DFT results

compound & functional & activation entropy at 298 K and 1 bar (from separated reactants, singlet path) [J/(mol K)] & zero-point contribution to the activation enthalpy (from separated reactants, singlet path) [kJ/mol] \\
\hline
ligand-exchange pathway from SiH2I2 + SnCl4 to SiHClI2 + SnHCl3 in the gas phase & ωB97X-D3(BJ) & -176.0 & 3.0 \\